DFT results

crystal	case	method	remark	result
polar-oriented GaN with SiO2 overlayers	Ga dangling bond (backed by three N) with added OH (charge 0; 0.4 Å into the amorphous SiO2 from the interface at the Ga face (0001) of GaN; nearest its centre are O at 0.6 Å, H at 1.1 Å and Ga at 1.5 Å) in a stack	PBEsol on HSE06 geometries	atoms' shifts narrowly missed their lab check; one small model of the interface	defect-induced initial-state O 1s binding-energy shift for one atom 3.0 Å from the defect center (lower-valued of 2 site types at that distance) 0.01 eV; initial-state contribution to the defect-induced O 1s binding-energy shift ΔE_B of an individual atom 3.0 Å from the defect center (algebraically higher of 2 distinct shifts at that distance) 0.35 eV; defect-induced initial-state Ga 2p core-level shift for one atom 3.1 Å from the defect center -0.56 eV; defect-induced initial-state N 1s binding-energy shift for one atom 3.2 Å from the defect center (lower-valued of 2 site types at that distance) -0.26 eV; initial-state contribution to the defect-induced N 1s binding-energy shift ΔE_B of an individual atom 3.2 Å from the defect center (algebraically higher of 2 distinct shifts at that distance) 0.52 eV; defect-induced initial-state Si 2p core-level shift for one atom 3.4 Å from the defect center 0.11 eV
m-phase HfO2(010) film between TiN(001) contacts	O vacancy (4.4 Å into the monoclinic HfO2(010) from the electrode's outer plane; nearest its centre are Hf at 2.1 Å, Hf at 2.1 Å and Hf at 2.1 Å) in a stack	PBEsol on r²SCAN geometries	atoms' shifts narrowly missed their lab check; one small model of the interface; the stack has a lower, rebuilt form	defect-induced initial-state O 1s core-level shift for one atom 3.7 Å from the defect center 0.01 eV; defect-induced initial-state Hf 4f core-level shift for one atom 3.8 Å from the defect center -0.02 eV; defect-induced initial-state O 1s core-level shift for one atom 3.8 Å from the defect center -0.05 eV
Hf0.5Zr0.5O2/SiO2 on Si(001)	interstitial H (charge -1; 4.7 Å into the amorphous Hf0.5Zr0.5O2 from the SiO2/Hf0.5Zr0.5O2 interface nearest the channel's lower face; nearest its centre are H at 0.0 Å, Zr at 2.0 Å and Zr at 2.1 Å) in a stack	PBEsol on HSE06 geometries	atoms' shifts narrowly missed their lab check; one small model of the interface	defect-induced initial-state O 1s core-level shift for one atom 3.5 Å from the defect center -0.15 eV; defect-induced initial-state O 1s core-level shift for one atom 3.7 Å from the defect center -0.21 eV
a-SiO2 on a-InGaZnO4 (model 2)	O vacancy with added Cl (charge +1; 0.4 Å into the amorphous SiO2 from the interface; nearest its centre are Cl at 0.0 Å, Si at 2.1 Å and In at 2.6 Å) in a stack	PBEsol on HSE06 geometries	atoms' shifts narrowly missed their lab check; one small model of the interface; includes a wider rearrangement of the stack	defect-induced initial-state O 1s core-level shift for one atom 3.1 Å from the defect center 0.35 eV; defect-induced initial-state O 1s core-level shift for one atom 3.2 Å from the defect center 0.43 eV; defect-induced initial-state O 1s binding-energy shift for one atom 3.3 Å from the defect center (lower-valued of 2 site types at that distance) -0.27 eV; initial-state contribution to the defect-induced O 1s binding-energy shift ΔE_B of an individual atom 3.3 Å from the defect center (algebraically higher of 2 distinct shifts at that distance) 0.13 eV; defect-induced initial-state Si 2p core-level shift for one atom 3.3 Å from the defect center -0.05 eV; defect-induced initial-state O 1s core-level shift for one atom 3.4 Å from the defect center 0.29 eV